Computed values

The (100) face of ordered Sn0.5Si0.5 (space group Pmma) (film thickness: 4.2 Å, termination: H) was studied in DFT (PBE), where its ionisation energy equals 4.98 eV.
Within vdW-DF2, the (110) surface of AuCu2Al (space group Pmmm) (6.6 Å film) is found to have a mean density of states in a window of roughly ±0.2 eV centred on EF of 0.372 states/eV per atom.
The (11-20) face of MnZn4Se5 (space group R3m) (6.1 Å thick film) was studied in MACE-MPA-0 (machine-learned potential), where its γ_surf equals 0.36 J/m^2.
corundum-type In2O3 was studied in RPBE (remark: doubtful: it includes the strain energy of another functional's geometry), where its formation energy from the elements equals -1.39 eV/atom. Measurements on it find a formation enthalpy of -925.92 kJ/mol (α, 298 K).
HfTi2Nb3C5N (space group Cm) was studied in DFT (PBEsol) (remark: doubtful: the cell and its end members may not have kept one structure), where its alloy formation enthalpy from the C2/m parent compounds HfTi2Nb3N6 and HfTi2Nb3C6 equals -22.64 meV/atom.
Within PBE+D3, Ga2AlP2As (space group P3m1) (remark: doubtful: it includes the strain energy of another functional's geometry) is found to have a formation energy from the elements of -0.45 eV/atom.
Within DFT (PBEsol), the (100) face of CoAgIr (space group Imm2) (6.7 Å thick film) is found to have a γ_surf of 2.32 J/m^2.
Cd substituting for Au in AuBr (space group P42/ncm) (under +1.2% of biaxial strain in the (001) plane, 12.5% Cd) was studied in PBE0 (remark: doubtful), where its total spin moment ms of the cell equals 0.500 Bohr magnetons and its largest local magnetic moment (spin contribution) equals 0.128 Bohr magnetons.